r2SCAN+rVV10//rev-vdW-DF2 predicts that the reaction MoO2Cl2* → MoOCl2* + O* on Mo(321) precovered with 16.2 B per nm² (1.11 nm² cell) (remark: the same calculation in rev-vdW-DF2 missed its lab check on clean surfaces' barriers; the search may have missed a lower arrangement of the layer) has an apparent activation barrier, referenced to the gas-phase reactant of -2.39 eV and a transition-state destabilization relative to the clean surface, both energies referenced to the gas (positive = less stable) of 4.18 eV. r²SCAN predicts that a Li dopant on an Al site in cubic rhodium aluminide (Pm-3m, no. 221) (chemical potentials bounded by the elemental phases or spontaneous vacancy formation, competing compounds not considered) (remark: not checked against measurements; may not be converged with the cell's size) has a solution energy of Li under Rh-rich conditions, relative to bulk Li of -1.61 eV and a solution energy of Li under Al-rich conditions, relative to bulk Li of 0.17 eV. r2SCAN+rVV10 gives free-standing GaS monolayer with an Pt adatom (remark: such values missed their lab check) a (+/0) CTL above the VBM of -0.06 eV, a (+/0) CTL below the CBM of 2.86 eV, a vacuum-aligned ε(+1/0) of -6.55 eV, a (0/−) CTL above the VBM of 2.35 eV, a (0/−) CTL below the CBM of 0.45 eV and a vacuum-aligned ε(0/-1) of -4.14 eV. rev-vdW-DF2 gives Sn_Al in NiAl(100) (Al-terminated, top-plane site) (remark: this method missed its lab check on pure metals; the clean slab may be magnetic) an energy to substitute tin for aluminum, with solid α-tin and solid aluminum as reservoirs of -0.19 eV.